Calculated properties

r2SCAN predicts that GdPaO₄ (Pmmn) has a bulk modulus B0 of 200 GPa.

r2SCAN predicts that Y₃Pt₅Se (I4/mmm) has a bulk modulus B0 of 123 GPa.

r2SCAN gives LiW₈Si₁₆N₃₂ (Cm) a bulk modulus B0 of 100 GPa.

PBEsol predicts that AgAsSe₂ (P1̄) has a bulk modulus B0 of 22 GPa.

r2SCAN+U gives CaCeAlO₄ (I4mm) a bulk modulus B0 of 170 GPa.

r2SCAN gives HfMnBi (P4/nmm) a bulk modulus B0 of 85 GPa.

r2SCAN gives CaScHf₃N₅ (P6₃mc) a bulk modulus B0 of 216 GPa.

r2SCAN+U+rVV10 gives LiCuO₂ (R3̄m) a bulk modulus B0 of 138 GPa.

r2SCAN gives Na₈Bi₃Nb₅O₂₄ (R3) a bulk modulus B0 of 77 GPa.

r2SCAN predicts that TiRe₂FeAl₂ (C2/m) has a bulk modulus B0 of 193 GPa.

r2SCAN gives MnFeOsIr₂ (I4mm) a bulk modulus B0 of 229 GPa.

r2SCAN+rVV10 gives InAlO₃ (Pnma) a bulk modulus B0 of 166 GPa.

r2SCAN predicts that Ba₃Ir₂O₇ (I4/mmm) has a bulk modulus B0 of 140 GPa.

r2SCAN+U gives Fe4Sb2O9 (P321) a bulk modulus B0 of 37 GPa.

r2SCAN predicts that Pd₅Pb (P6/mmm) has a bulk modulus B0 of 134 GPa.

r2SCAN gives NiRh (I4₁/amd) a bulk modulus B0 of 208 GPa.

r2SCAN gives ordered Hg₀.₂₅Cd₀.₅Zn₀.₂₅O (P1) a bulk modulus B0 of 80 GPa.

LDA predicts that Ta₄Ir₅Ga (C2/m) has a bulk modulus B0 of 301 GPa.

r2SCAN predicts that Fe₃Ga₂Al (Imma) has a bulk modulus B0 of 136 GPa.

r2SCAN predicts that La₉B₃C₆I₅ (Pmmn) has a bulk modulus B0 of 51 GPa.

r2SCAN+rVV10 predicts that Na2Sr5Ca4Sn3O4 (Cmmm) has a bulk modulus B0 of 51 GPa.

r2SCAN gives Mg4AgPb3 (P4/mmm) a bulk modulus B0 of 47 GPa.

r2SCAN+U predicts that MnTiO₄ (P4/m) has a bulk modulus B0 of 131 GPa.

r2SCAN predicts that Ca₄Lu₂O₇ (P1̄) has a bulk modulus B0 of 111 GPa.

PBEsol gives K₂MgAu₉ (Pmm2) a bulk modulus B0 of 91 GPa.

r2SCAN gives Ag₂Au₇Al₃O₆ (C2/m) a bulk modulus B0 of 167 GPa.

r2SCAN+rVV10 gives TmMg₂SbN₄ (P2/c) a bulk modulus B0 of 177 GPa.

r2SCAN predicts that Pt3Al (Pm-3m) has a bulk modulus B0 of 248 GPa.

r2SCAN predicts that FeIrSi (Pnma) has a bulk modulus B0 of 203 GPa.

r2SCAN+U+rVV10 gives MoSiO2(PO4) (P21/c) a bulk modulus B0 of 103 GPa.

r2SCAN predicts that KPt₈Si₈ (P422) has a bulk modulus B0 of 136 GPa.

r2SCAN predicts that Sc₂B₃C (P6/mmm) has a bulk modulus B0 of 214 GPa.